{"compound": "Si", "space_group": "Fd-3m", "system": "interstitial tungsten atom at a pure-edge Lomer dislocation, Burgers vector 1/2⟨110⟩, line along ⟨110⟩, glide plane (001), core structure: 5/7 ring, one defect per 15.4 Å of line", "method": "HSE06 on r2SCAN geometries", "remark": "not checked against measurements; the crystal between the cell's cores is strongly sheared", "most stable charge state (at the core, Fermi level at mid-gap) [e]": 0.00, "most stable charge state (in the bulk, Fermi level at mid-gap) [e]": 0.00, "transition level above the bulk valence band (+1/0, in the bulk) [eV]": 0.37}
{"compound": "ZrO2:Dy (12.5 cat%) in the monoclinic P21/c phase with compensating V_O on 3.12% of sites", "system": "fully relaxed Zr28Dy4O62 supercell, one special quasi-random structure", "method": "r2SCAN+rVV10", "density [g/cm³]": 6.092, "effective polar phonon frequency [cm-1]": 336}
{"compound": "α-quartz SiO2", "system": "defect pair of a C atom occupying an O lattice site and a N atom occupying an O lattice site, charge 0, spin 1/2, about C1 symmetry, nucleus: C with 1 N at 1.45 Å and 2 Si at 1.86 to 1.87 Å, part of the defect and with the most spin", "method": "DD-PBE0 on HSE06 geometries", "isotropic ¹³C hyperfine coupling a [MHz]": 84.0, "axial ¹³C hyperfine coupling b (A∥ = a + 2b) [MHz]": 63.6, "net spin on the atom (in its Voronoi cell) [electrons]": 0.695}
{"compound": "gas-phase ligand exchange Ni(CH2CHCH2)Cp + Al(CH3)3 → Ni(CH3)Cp + Al(CH2CHCH2)(CH3)2", "method": "ωB97M-V//ωB97X-D3(BJ)", "remark": "not checked against measurements", "reaction enthalpy at 298 K [kJ/mol]": 96.7, "Gibbs energy of reaction at 100 °C and 1 bar [kJ/mol]": 81.5, "Gibbs energy of reaction at 200 °C and 1 bar [kJ/mol]": 77.0, "Gibbs energy of reaction at 300 °C and 1 bar [kJ/mol]": 72.4, "Gibbs energy of reaction at 400 °C and 1 bar [kJ/mol]": 67.8}
{"compound": "the reaction cyclo[CCCHCHCHCH]* → CHCHCHCHCC* on Mo(111)", "method": "rev-vdW-DF2", "remark": "not checked against measurements", "reaction energy (each species adsorbed separately) [eV]": -0.24}
{"compound": "rutile SnO2", "space_group": "P42/mnm", "system": "defect pair of an Al atom occupying a Sn lattice site and a vacancy on the O sublattice, lowest-energy structure taken separately for each charge", "method": "DD-r2SCAN", "remark": "not checked against measurements", "relaxation volume (charge +2, Fermi level at the valence band top) [Å³]": -4.7, "relaxation volume (charge +2, Fermi level at the conduction band bottom) [Å³]": 12.5}
{"compound": "bimolecular surface reaction of IrCl3 and SiH3 adsorbates to IrCl2 and SiH3Cl adsorbates on the (111) face of iridium", "method": "RPBE//rev-vdW-DF2", "remark": "this method puts whole depositions too far uphill; a bond is so stretched that an adsorbate may be little more than its pieces", "reaction energy (each species adsorbed separately) [eV]": 0.40}
{"compound": "amorphous Ga2O3", "system": "Ga atom (bonded to 5 O; 3.51 Å from the defect) at interstitial H (charge -1; as H on metal; nearest metals Ga at 1.6 Å, Ga at 2.1 Å, Ga at 2.8 Å, Ga at 2.8 Å and Ga at 3.5 Å)", "method": "LAK on r2SCAN geometries", "remark": "such values missed their lab check; a learned potential made the glass; usually not the lowest form at this charge", "quadrupole coupling C_Q of ⁷¹Ga [MHz]": 7.0}
{"compound": "amorphous InGaZnO4 quenched at 270 K/ps", "system": "O atom (bonded to 4 Zn at 1.92 to 2.21 Å), quenched sample no. 2, free of defects", "method": "LAK on r2SCAN geometries", "remark": "such values missed their lab check; a learned potential made the glass", "quadrupole coupling C_Q of ¹⁷O [MHz]": -2.62}
{"compound": "SiO2/Si0.75Ge0.25(001) stack with the Si0.75Ge0.25 coherently strained to silicon", "system": "Si atom (bonded to 1 F at 1.58 Å and 3 O at 1.58 to 1.62 Å; bonded to the added F; 4.4 Å into the amorphous SiO2 from the interface) at an O vacancy with added F (charge 0; spin moment 1 μB; 3.8 Å into the amorphous SiO2 from the interface) in a stack", "method": "r2SCAN ΔSCF on HSE06 geometries", "remark": "atoms' shifts narrowly missed their lab check; one small model of the interface; the alloy is an ordered stand-in; the mean of any spin-split line; the frozen core made Si's shifts 12% too large in test molecules", "core-level Si 2p binding-energy shift (relative to the same atom without the defect) [eV]": 0.56}
{"compound": "bare NiAl(110)", "system": "surface Ni atom (bonded to 6 Al and 3 Ni, and to C of the adsorbate; 0.1 Å below the adsorbate-free surface's top heavy atom; one of 2 alike) beside reacted CF (split into C (on Al and Ni) and F (on Al)), coverage 1.08 per nm²", "method": "r2SCAN+rVV10", "remark": "other products may be lower", "shortest bond length Ni-Al [Å]": 2.34, "longest bond length Ni-Al [Å]": 2.74, "shortest bond length Ni-Ni [Å]": 2.58, "longest bond length Ni-Ni [Å]": 2.84, "bond length Ni-C (to the adsorbate) [Å]": 1.80}
{"compound": "CH3(ads) on Ru(0001) with an initial EtCp coverage of 1.9 per nm²", "system": "1.59 nm² surface supercell", "method": "r2SCAN+rVV10//rev-vdW-DF2", "remark": "the same calculation in rev-vdW-DF2 missed its lab check on clean surfaces; the clean surface's cell may differ in width", "change in adsorption energy from the clean surface (positive if weaker) [eV]": 0.24}
{"compound": "TiN(111) with a mixed O/OH termination (O:OH = 2:1) filling all sites of the next N layer", "system": "C atom (bonded to 2 C and O) of intact adsorbed hexafluoroacetylacetone (enol), at a coverage of 1.08/nm²", "method": "r2SCAN on r2SCAN+rVV10 geometries", "remark": "an idealized termination; a bond of the surface opens", "Bader charge of C (ground state) [e]": 0.54, "Bader charge of C (with the core hole, counting its charge) [e]": -0.57, "adsorbate's gain of Bader electrons with the core hole (which overstates the charge transfer)": 0.69}
{"compound": "the C54 TiSi2(001) / CsCl-type RhAl(110) junction", "system": "listed from the bottom up, matched at 5:8 surface cells, strained by up to 1%, each crystal's close-packed rows turned from the last one's by 23°, with a the shortest axis and c the longest", "method": "r²SCAN", "remark": "an idealized interface", "interlayer spacing (between the lower TiSi2 and the upper RhAl) [Å]": 2.27, "shortest Si-Al distance (between the lower TiSi2 and the upper RhAl) [Å]": 2.68, "shortest Si-Rh distance (between the lower TiSi2 and the upper RhAl) [Å]": 2.39, "shortest Ti-Al distance (between the lower TiSi2 and the upper RhAl) [Å]": 2.58, "shortest Ti-Rh distance (between the lower TiSi2 and the upper RhAl) [Å]": 3.09}
{"compound": "neutral Nb atom interacting with a neutral Tl atom in vacuum", "system": "pair energy minus the sum of the isolated-atom energies, lowest state found", "method": "scalar-relativistic r2SCAN", "remark": "not checked against measurements", "interaction energy (0.35 Å apart) [eV]": 11096.2, "interaction energy (0.4 Å apart) [eV]": 7637.1, "interaction energy (0.45 Å apart) [eV]": 5336.5, "interaction energy (0.5 Å apart) [eV]": 3812.1, "interaction energy (0.6 Å apart) [eV]": 2097.9, "interaction energy (0.7 Å apart) [eV]": 1228.7}
{"compound": "a-InGaZnO (In:Ga:Zn = 2:1:1)", "system": "nearest metal to an H on metal at an O vacancy holding one H (charge +1)", "method": "HSE06 ΔSCF on r2SCAN geometries", "remark": "not checked against measurements; a learned potential made the glass; some sites include a lasting rearrangement of the glass", "scatter (1σ) of the core-level In 3d binding-energy shift (over 7 sites where that is In) [eV]": 0.19, "scatter (1σ) of the core-level Zn 2p binding-energy shift (over 6 sites where that is Zn) [eV]": 0.24}